r²SCAN run on Tc2CrW (Fm-3m) finished: bulk modulus B0 = 270 GPa
r²SCAN run on IrBi2Te5 (P-1) finished: E_form = -0.25 eV atom⁻¹
r²SCAN run on CuW2O6 (P-1) finished: mass density = 7.24 g/cm3, ΔE vs. competing phases = 42 meV/atom, cohesive energy per atom = 6.11 eV atom⁻¹, density of states at the Fermi level = 0.10 per eV per atom
r²SCANh run on Sr2ScO3 (Immm) finished: E_form = -3.04 eV atom⁻¹